Crystal; Symmetry; System; Functional; Result
Mg8GdIn4; #12; -; PBE+U; largest single-site spin moment (m_max) 6.990 μ_B
V6GaGe; #200; +2% biaxial strain in the (001) plane; PBE; "density of states within about 0.2 eV of the Fermi energy 1.507 states/eV per atom; largest single-site spin moment (m_max) 0.000 μ_B"